DFT results

crystal  system  method  remark  E_th (thermochemical, 0 K) [eV]
the gas-phase dissociative ionization e⁻ + TiCl(NH3) → TiCl⁺ + NH3 + 2 e⁻  -  B2GP-PLYP-D3(BJ)//ωB97X-D3(BJ)  not checked against measurements; a ground state's spin is unsure  8.05
neutral loss of CO on electron ionization of gaseous Rh(CO)(PH3) (products: Rh(PH3)⁺ + CO + 2 e⁻)  -  CCSD(T)//ωB97X-D3(BJ)  not checked against measurements  8.68
gas-phase dissociative electron attachment e⁻ + AuMe3 → AuMe2 + CH3⁻  -  ωB97M-V//ωB97X-D3(BJ)  not checked against measurements  1.70
gas-phase ion-pair formation e⁻ + MoCp2(OH) → MoCp(OH)⁺ + Cp⁻ + e⁻  -  B2GP-PLYP-D3(BJ)//ωB97X-D3(BJ)  not checked against measurements  7.72
neutral loss of H2O on electron ionization of gaseous ZnCl2(OH2) (products: ZnCl2⁺ + H2O + 2 e⁻)  -  CCSD(T)//ωB97X-D3(BJ)  not checked against measurements  12.32
dissociative electron ionisation of an isolated TiCl(NH2)3 molecule into Ti(NH2)3⁺, atomic chlorine and 2 outgoing electrons  -  CCSD(T)//ωB97X-D3(BJ)  not checked against measurements; some of this molecule's thresholds have a large triples correction  11.02
dissociative electron capture by TaO2(OH) in the gas phase giving TaO2 + OH⁻  -  r2SCAN-D4//ωB97X-D3(BJ)  not checked against measurements  3.24
gas-phase dissociative ionization e⁻ + MoCp2Cl2 → MoCp2Cl + Cl⁺ + 2 e⁻  -  B2GP-PLYP-D3(BJ)//ωB97X-D3(BJ)  not checked against measurements  15.96
gas-phase dissociative electron attachment e⁻ + AlH(OMe)2 → AlH(OMe)⁻ + OCH3  -  B2GP-PLYP-D3(BJ)//ωB97X-D3(BJ)  not checked against measurements  3.93
dissociative electron capture by gaseous ReO3F to give ReO3⁻ and atomic fluorine  -  r2SCAN-D4//ωB97X-D3(BJ)  not checked against measurements  2.41
the gas-phase dissociative ionization e⁻ + FeOF → FeO⁺ + F + 2 e⁻  -  CCSD(T)//ωB97X-D3(BJ)  not checked against measurements; some of this molecule's thresholds have a large triples correction; a ground state's spin is unsure  13.72
gas-phase dissociative electron attachment e⁻ + Mo(dmae)2 → Mo(dmae) + dmae⁻  dmae: 2-dimethylaminoethoxo  PBE0-D3(BJ)//ωB97X-D3(BJ)  not checked against measurements; a ground state's spin is unsure  3.30
electron-induced ion-pair dissociation of gaseous GeCl2(PH3) into PH3⁺ and GeCl2⁻  -  r2SCAN-D4//ωB97X-D3(BJ)  not checked against measurements  8.60
gas-phase dissociative ionization e⁻ + WF5(OSiMe3) → WF4(OSiMe3) + F⁺ + 2 e⁻  -  B2GP-PLYP-D3(BJ)//ωB97X-D3(BJ)  not checked against measurements  22.42
gas-phase dissociative electron attachment e⁻ + Ti(OMe)3 → Ti(OMe)2⁻ + OCH3  -  B2GP-PLYP-D3(BJ)//ωB97X-D3(BJ)  not checked against measurements; spin-contaminated  4.25
gas-phase dissociative ionization e⁻ + TaCl3(OEt) → TaCl2(OEt) + Cl⁺ + 2 e⁻  -  B2GP-PLYP-D3(BJ)//ωB97X-D3(BJ)  not checked against measurements  17.21
gas-phase ion-pair formation e⁻ + 4-NCC6H4NH2 → C7H5N2⁺ (SMILES N#Cc1ccc([NH])cc1) + H⁻ + e⁻  parent molecule: 4-aminobenzonitrile  B2GP-PLYP-D3(BJ)//ωB97X-D3(BJ)  not checked against measurements  11.91
gas-phase dissociative ionization e⁻ + ZnMe(SH) → Zn(SH) + CH3⁺ + 2 e⁻  -  r2SCAN-D4//ωB97X-D3(BJ)  not checked against measurements  13.08
gas-phase dissociative electron attachment e⁻ + TiCp → Ti + Cp⁻  -  r2SCAN-D4//ωB97X-D3(BJ)  not checked against measurements; a ground state's spin is unsure  2.38
gas-phase ion-pair formation e⁻ + BH2(NMe3) → BH2⁻ + NMe3⁺ + e⁻  -  CCSD(T)//ωB97X-D3(BJ)  not checked against measurements; a ground state's spin is unsure  9.28
the gas-phase dissociative ionization e⁻ + SiH2F(NsBu2) → SiH2F + NsBu2⁺ (rearranged) + 2 e⁻  -  ωB97M-V//ωB97X-D3(BJ)  not checked against measurements  8.72
dissociative electron capture by WCl5(OH) in the gas phase giving WCl5 + OH⁻  -  r2SCAN-D4//ωB97X-D3(BJ)  not checked against measurements  1.50
gas-phase dissociative ionization e⁻ + MoCl5(NHtBu) → MoCl4(NHtBu) + Cl⁺ + 2 e⁻  -  r2SCAN-D4//ωB97X-D3(BJ)  not checked against measurements; the neutral has a lower form  14.56
dissociative electron attachment to gas-phase GaO2 yielding O⁻ and GaO  -  ωB97M-V//ωB97X-D3(BJ)  not checked against measurements  1.47